DFT results

r2SCAN predicts that Ag3 Mn1 Sc4 (space group P4/mmm) has a nearest neighbours (Sc–Mn) of 2.92 Å and a nearest neighbours (Sc–Ag) of 2.96 Å.